| compound | space group | theory | remark | net moment [μB per atom] |
|---|---|---|---|---|
| Mn2Cu | Fddd | DFT (r2SCAN) | - | 0.0 |
| Cu5Se3 | #139 | r2SCAN+rVV10 | - | 0.0 |
| Cu3Si4O10(OH)2·H2O | #1 | r2SCAN+U+rVV10 | the magnetic order is undecided | 0.0 |
| AlB4O7(OH) | #59 | DFT (r2SCAN) | - | 0.0 |
| Fe2AgGe | Pmn21 | DFT (r2SCAN) | - | 1.4 |
| Zn6Fe10S21 | Cm | DFT (r2SCAN) | - | 0.0 |
| VO | #13 | r2SCAN+U | - | 0.0 |
| orthorhombic SrPbO3 | #62 | DFT (r2SCAN) | - | 0.0 |
| orthorhombic La2CoO4 | - | r2SCAN+U | - | 0.0 |
| LiMgCo2Mn4S8 | #111 | DFT (r2SCAN) | - | 0.8 |
| NbMn3Ni5 | R3 | DFT (r2SCAN) | - | 0.0 |
| Cu3NiO6 | #73 | r2SCAN+U | - | 0.1 |
| MnRhZnSn | #119 | DFT (r2SCAN) | - | 1.0 |
| PtMoS4 | #149 | r2SCAN+rVV10 | - | 0.0 |
| TbInSiO5 | #15 | r2SCAN+rVV10 | 4f moments left out | 0.0 |
| NaCaY2Mn2Zr2O12 | #9 | DFT (r2SCAN) | - | 0.3 |